DFT results

TASK gives strontium copper fluoride (SrCuF4) (space group I4/mcm) a largest on-site spin moment of 0.759 Bohr magnetons.

PET-OMAD-S (machine-learned potential) predicts that lead cadmium selenide (PbCd2Se3) (space group P3m1) has an E_f of -0.5 eV/atom.

SevenNet-l3i5 (machine-learned potential) predicts that SrRbCsS2O8 (space group R3m) has an E_f of -2.0 eV/atom.

rVV10 predicts that Zr3HfSe6Te2 (space group P3m1) (+1.5% (0001) biaxial strain, out-of-plane dimension fixed) has a calculated bandgap of 0.0 eV.

PET-MAD-S 1.6+D3(BJ) (machine-learned potential) predicts that BiSeBr (space group P63mc) ((0001)-plane biaxial strain: +0.75%) has a cell volume per atom of 32 Å³ per atom.

DFT (PBEsol) predicts that LuSeF (space group P-6m2) has a low-frequency dielectric constant of 18.

HSE06 hybrid DFT predicts that lithium osmium fluoride (LiOsF6) (space group R-3) has a calculated bandgap of 3.5 eV.

r2SCAN meta-GGA gives ZrTiRu (space group I4mm) a density of states N(E) averaged over approximately EF ± 0.2 eV of 0.897 states/eV per atom, a Fermi velocity averaged over the Fermi surface of 3.098 10⁵ m/s, a Drude plasma energy ħω_p averaged over directions of 4.168 eV, an in-plane Drude plasma frequency of 4.687 eV, a Drude plasma frequency for light polarized along c of 2.859 eV and an orientationally averaged ρλ figure of merit of 10.15 10⁻¹⁶ Ω m².

DFT (PBEsol) predicts that BaMg2AuZn (space group I4mm) has a basal-plane ρλ of 12.06 10⁻¹⁶ Ω m², a c-axis resistivity–mean free path product of 14.66 10⁻¹⁶ Ω m² and a Hill-averaged Poisson ratio of 0.381.

r2SCAN meta-GGA gives AgGaSn2 intermetallic (space group P4/mmm) a wavenumber of the lowest-lying optical phonon at the Brillouin zone centre (negative if imaginary) of 26.48 cm⁻¹.

SevenNet-l3i5 (machine-learned potential) gives Hf2V3Rh (space group R-3m) an elastic stiffness constant C44 of 25.02 GPa, a Hill-averaged Poisson ratio of 0.457, a polycrystalline P-wave velocity of 4.254 km s⁻¹, a transverse sound velocity vt of the polycrystalline aggregate of 1.196 km s⁻¹ and a ΘD (elastic) of 160.4 K.

HSE06 hybrid DFT gives palladium fluoride (PdF4) (space group Fdd2) ((001)-plane biaxial strain: +2.4%) a calculated bandgap of 2.9 eV.